When As-site Te (Te_As) (next to 4 Ga) in Ga₂AlPAs₂ (P3m1) (1 in 8) is calculated with PBE (remark: doubtful), the ΔE_sub is 0.92 eV. We ran PBEsol on Cd-site Ag (Ag_Cd) in MgCdSSe (P3m1) (1 in 9) and found that its ΔE_sub is 2.16 eV. When Si-site Ga (Ga_Si) (site 2 of 2) in 4H-SiC (1 in 16) is calculated with PET-OMat-S (machine-learned potential), the ΔE_sub is 2.32 eV. We ran LDA on Ir-site Ga (Ga_Ir) in Sr₃CdIrO₆ (R3̄c) (1 in 4) and found that its ΔE_sub is -2.55 eV. We ran PBE on C-site N (N_C) in rocksalt ZrC (1 in 16) and found that its ΔE_sub is -2.07 eV. We ran PBEsol on Al-site Si (Si_Al) in MgCuAl₂ (Cmcm) (1 in 16) and found that its ΔE_sub is 0.16 eV. When Sn-site W (W_Sn) in SnReS₃Se (P3m1) (1 in 4) is calculated with vdW-DF-cx (remark: doubtful: it includes the strain energy of another functional's geometry), the ΔE_sub is -1.18 eV. We ran r2SCAN+D4 on Bi substituting for Te in vacancy-ordered double perovskite Cs2TeCl6 (Fm-3m) (1 in 4) and found that its ΔE_sub is -0.63 eV.